First-principles data

Calculations on one impact of a neutral 25 eV H atom on freestanding monolayer h-BN (incident along the normal, on a line that passes 0.71 Å from B at the top and 0.73 Å from N at the top, slab at 0 K, at the moment of the greatest force on the projectile) with r2SCAN+rVV10 on r2SCAN geometries (remark: not checked against measurements; one trajectory, not a mean) yield a PE vs. resting slab + distant projectile of 10.48 eV.
With PBEsol on rescaled r2SCAN geometries, we obtain for cleavage on the (11-20) plane of C1 Mo1 (No. 187) (WC-type structure, cut between atomic planes 1.46 Å apart, with Mo and C outermost on both sides) (remark: not checked against measurements) a relaxed cleavage energy (sum over both faces, 1×1 cell) of 7.50 J m⁻², a rigid W_sep (both faces together, unrelaxed) of 8.46 J m⁻² and a rigid-block cohesive strength estimated at the separation of maximum traction in r2SCAN of 63.4 GPa.